First-principles data

According to r²SCAN + spin-orbit coupling, Sr2Sb2S5 (Ima2) has an Eg (r2SCAN+SOC) of 0.82 eV.
According to r²SCAN, Mg3Hf2ZrN6 (C2/m) has an energy above the convex hull of 13 meV atom⁻¹, a cohesion energy of 6.00 eV/atom, a mass density of 7.41 g cm⁻³ and a SOC-corrected formation energy of -1.642 eV/atom.